DFT results

1. trigonal Nb$_{3}$VC$_{2}$ in No. 156, +4.5% shear strain between [1-100] and [11-20]: DFT (LDA) strain energy E$_{s}$ 11.90 meV per atom, shear stress 6.479 GPa
2. rhombohedral ScTiBiAlO$_{6}$ in No. 146, +1.6% biaxial strain in the (0001) plane, other dimensions held: CHGNet 0.3.0 (machine-learned potential) strain energy E$_{s}$ 5.447 meV per atom, half-trace of the in-plane stress tensor (compression negative) 4.459 GPa
3. rhombohedral ordered Sn$_{0.2}$Ge$_{0.8}$S$_{0.4}$Se$_{0.6}$ in No. 160, -1% biaxial strain in the (10-10) plane: DFT (LDA) strain energy E$_{s}$ 0.688 meV per atom, half-trace of the in-plane stress tensor (compression negative) -0.339 GPa
4. LiMgAs in F-43m, +1.5% uniaxial strain along [001]: PBE+D2 strain energy E$_{s}$ 1.058 meV per atom, applied uniaxial stress (σ > 0 for tension) 1.179 GPa
5. A15 Mo$_{3}$Pt in No. 223, +1% biaxial strain in the (111) plane: PET-MAD-S 1.6 (machine-learned potential) strain energy E$_{s}$ 2.184 meV per atom, half-trace of the in-plane stress tensor (compression negative) 2.322 GPa
6. cubic GaSb, +4.5% biaxial strain in the (001) plane, other dimensions held: DFT-PBEsol strain energy E$_{s}$ 36.29 meV per atom, half-trace of the in-plane stress tensor (compression negative) 4.337 GPa
7. AlGa5Se6, sheet, -0.75% biaxial strain in its plane: PET-MAD-S 1.6+D3(BJ) (machine-learned potential) strain energy E$_{s}$ 1.098 meV per atom, mean in-plane 2D stress (positive = tensile) -0.784 N/m
8. monoclinic In$_{4}$AlGa$_{3}$N$_{7}$P in No. 6, +4.5% biaxial strain in the (001) plane, other dimensions held: DFT-PBE strain energy E$_{s}$ 47.97 meV per atom, half-trace of the in-plane stress tensor (compression negative) 10.73 GPa
9. trigonal MoSSe in No. 156, -0.5% biaxial strain in the (0001) plane: GFN1-xTB (tight binding) (remark: doubtful: it relaxed to a cell whose proportions differ from the given one's by over 8%) strain energy E$_{s}$ 0.481 meV per atom, half-trace of the in-plane stress tensor (compression negative) -0.842 GPa
10. orthorhombic TiAl$_{2}$ in No. 65, -2.4% uniaxial strain along [100]: MEAM (force field) strain energy E$_{s}$ 3.473 meV per atom, applied uniaxial stress (σ > 0 for tension) -2.768 GPa
11. tetragonal In$_{2}$Al$_{5}$As$_{7}$ in No. 119, +1.5% biaxial strain in the (110) plane: PET-MAD-S 1.6 (machine-learned potential) strain energy E$_{s}$ 2.973 meV per atom, half-trace of the in-plane stress tensor (compression negative) 1.327 GPa
12. Zr2Ti2CoPt in C2/m, +1% biaxial strain in the (100) plane: EAM (force field) strain energy E$_{s}$ 1.690 meV per atom, half-trace of the in-plane stress tensor (compression negative) 1.503 GPa